Computed values

When CeCaLi2F8 (space group I-4, no. 82) is calculated with r2SCAN+rVV10, the E_form is -3.84 eV/atom.

When In2TeS4 (space group I4/m) is calculated with r2SCAN+rVV10, the bulk modulus is 27 GPa.